First-principles data

[r2SCAN ΔSCF on r2SCAN+rVV10 geometries] OH-covered β-Ga2O3(010) (terminal hydroxyl density 5.8 nm⁻², bridging hydroxyl density 5.8 nm⁻²), Hf atom (in C11H25HfN3; bonded to 3 N and 5 C, and to O of the surface) of reacted HfCp(NMe2)3 (turned into C11H25HfN3 (with H2 from the slab, on O)), coverage 0.73 × 10¹⁴ cm⁻² (remark: not checked against measurements; other products may be lower; less sure for a transition metal in a compound): core-level Hf 4f7/2 binding-energy shift (relative to Hf bonded to 3 N and 5 C in gaseous HfCp(NMe2)3) = 0.73 eV, initial-state part of the Hf 4f7/2 shift (relative to Hf bonded to 3 N and 5 C in gaseous HfCp(NMe2)3) = 1.48 eV, final-state (screening) part of the Hf 4f7/2 shift (relative to Hf bonded to 3 N and 5 C in gaseous HfCp(NMe2)3) = -0.75 eV
[PBEsol ΔSCF on r2SCAN geometries] Mo(110)/m-HfO2(010)/Mo(110) MIM structure with 5.6 added oxygen atoms per nm², O atom (bonded to 1 Mo at 2.01 Å and 2 Hf at 2.03 to 2.05 Å; 2.9 Å from the defect's centre; 1.9 Å into the monoclinic HfO2(010) from the electrode's outer plane) at N on O's site (1.7 Å into the monoclinic HfO2(010) from the electrode's outer plane) in a stack (remark: atoms' shifts narrowly missed their lab check; one small model of the interface; the shift's zero is unsure by a few tenths of an eV): core-level O 1s binding-energy shift (relative to the mean line 3 to 5.5 Å from the metal in the monoclinic HfO2(010) without the defect) = -0.97 eV, initial-state part of the O 1s shift (relative to the mean line 3 to 5.5 Å from the metal in the monoclinic HfO2(010) without the defect) = -0.55 eV, final-state (screening) part of the O 1s shift (relative to the mean line 3 to 5.5 Å from the metal in the monoclinic HfO2(010) without the defect) = -0.42 eV
[HSE06] GaN, defect pair of a Mn substitutional on Ga and a Sc substitutional on Ga, charge +1, spin 3/2, about Cs symmetry, nucleus: Sc with 4 N at 2.04 to 2.12 Å, part of the defect, 3.16 Å from the atom with the most spin (remark: transition-metal guests' couplings missed their lab check): isotropic ⁴⁵Sc hyperfine coupling a = 2.34 MHz, axial ⁴⁵Sc hyperfine coupling b (A∥ = a + 2b) = 0.68 MHz
[PBEsol] β-phase Si3N4 (0001) surface with areal densities of 6.0 NH2/nm² and 6.0 NH/nm², band of the rock of NH2 bonded to Si (the 2nd highest in wavenumber of 3 such; one mode per cell) at the reacting site after the step N-H* + Hf(NEtMe)4 → N-Hf(NEtMe)3* + HNEtMe, cell area 1.5 nm² (remark: not checked against measurements; the product may have lower forms): infrared intensity (per cell, field normal to the surface) = 65 km/mol